Computed values

| compound | symmetry | functional | remark | energy of mixing from Cs2LiSb and Rb2LiSb in the Cmcm structure [meV/atom] |
|---|---|---|---|---|
| CsRb3Li2Sb2 | Pm | vdW-DF-C09 | doubtful: it includes the strain energy of another functional's geometry | 2.804 |